DFT results

rev-vdW-DF2 predicts that the Ir(acac)(CO)2 adsorbate on iridium (211) with an O precoverage of 7.7 per nm² (1.82 nm² cell, acac: acetylacetonate) (remark: an adsorbed state may be short-lived; it may split as it lands) has a net Bader charge on the adsorbate of 0.07 e, a work function change on adsorption of -1.18 eV and a highest harmonic wavenumber of the adsorbate of 3062 cm-1.